With r²SCAN+rVV10, we obtain for a (100) slab of RbInTe₂ (rubidium indium telluride) [I4/mcm, tetragonal] a surface formation energy of 0.30 J/m2.
Calculations on the (100) CsPbPS₄ surface [Pnma, orthorhombic] with r²SCAN+rVV10 yield a surface formation energy of 0.24 J/m2.